{"compound": "LiY2AuO2Te2", "space_group": "P-4m2", "system": "+2.4% uniaxial strain along [100], other dimensions held", "method": "hybrid DFT (HSE06)", "mean distance to the closest neighbouring atom [Å]": 2.535, "d_min(Li–first shell) [Å]": 2.812, "longest Li–neighbour distance in the first coordination sphere [Å]": 2.883}
{"compound": "Ba2LaSbO6", "space_group": "Fm-3m", "method": "hybrid DFT (HSE06)", "remark": "without LO-TO splitting", "ω_max(Γ) [1/cm]": 765}
{"compound": "ZnGa2S2Te2", "space_group": "P1", "method": "DFT-PBEsol", "static relative permittivity": 11.9}
{"compound": "YSc2In3N6", "space_group": "P3m1", "method": "DFT-PBEsol", "bulk modulus [GPa]": 187}
{"compound": "Li2CaSe2", "space_group": "P-3m1", "method": "DFT-PBEsol", "directionally averaged hole effective mass (harmonic mean) [m_0]": 0.486, "arithmetic mean of the Voigt and Reuss shear moduli [GPa]": 29.75, "Young's modulus (Voigt–Reuss–Hill average) [GPa]": 72.42, "c11 [GPa]": 80.50, "c12 [GPa]": 22.52}
{"compound": "MgTaAu2", "space_group": "P4/mmm", "system": "on the lattice of MgTaIr2", "method": "DFT (r2SCAN)", "ρλ perpendicular to the c-axis [10⁻¹⁶ Ω m²]": 6.558, "ρ0λ along c [10⁻¹⁶ Ω m²]": 12.05}
{"compound": "Li2BaSe2", "space_group": "I4/mmm", "system": "on the lattice of Li2BaTe2", "method": "hybrid DFT (HSE06)", "calculated band-gap energy [eV]": 2.87}
{"compound": "half-Heusler HfIrSb", "space_group": "F-43m", "method": "RPA@r2SCAN", "E_form [eV per atom]": -0.97}
{"compound": "Hg2Br3I", "space_group": "Cm", "system": "at 1 GPa", "method": "r2SCAN+D3(BJ)", "minimum optical phonon frequency ω_min at the Γ point (imaginary modes negative) [1/cm]": 16.45}
{"compound": "CaRhP", "space_group": "P63/mmc", "method": "DFT-PBEsol", "calculated band-gap energy [eV]": 0.00}
{"compound": "BeCu2SnSeS3", "space_group": "P1", "system": "at 5 GPa", "method": "hybrid DFT (HSE06)", "longest S–neighbour distance in the first coordination sphere [Å]": 2.400, "(V − V0)/V0 [%]": -5.735}
{"compound": "RuIrGe2", "space_group": "P4/mmm", "system": "on the lattice of RuNiGe2", "method": "hybrid DFT (HSE06)", "calculated band-gap energy [eV]": 0.00}
{"compound": "La3YS4", "space_group": "Cmmm", "method": "MS-B86bl", "remark": "doubtful: it includes the strain energy of another functional's geometry", "E_form [eV per atom]": -2.11}
{"compound": "L21 NbRu2Al", "system": "-1.6% uniaxial strain along [001]", "method": "WC", "N(E) within ~0.2 eV of EF [states/eV per atom]": 0.079}
{"compound": "K2CdPbO4", "space_group": "P2/m", "method": "SevenNet-l3i5 (machine-learned potential)", "remark": "without LO-TO splitting", "ω_max(Γ) [1/cm]": 441}
{"compound": "Tb2MnCo3Si4", "space_group": "C222", "method": "PET-OMat-S (machine-learned potential)", "cell volume per atom [Å^3/atom]": 14.9}